Simulation summary

* interstitial fluorine at the interface of germanium grown on (001)-oriented silicon, 1.69×10¹⁴ per cm²: r²SCAN energy relative to the main interface site (as an interstitial, in the interior of Si) 0.17 eV, energy relative to the main interface site (as an interstitial, in the interface) 0.00 eV, energy relative to the main interface site (as an interstitial, in the interior of Ge) 0.04 eV